Computed values

Formula & Symmetry & System & Theory & Result \\
\hline
ordered SrNi$_{2}$Ge$_{0.5}$Si$_{0.5}$ & P$\bar{3}$m1 & neutral Si-on-Ni antisite defect (SiNi) (next to 3 Ge and 3 Ni), periodic cell with 32 atoms & r²SCAN & mean outward shift of the defect site's first shell of neighbours -0.013 Å; largest shift of a host atom 0.214 Å \\
Ta6CrRu & I4/mmm & (100) surface, 4.5 Å film & vdW-DF-cx & work function 4.20 eV \\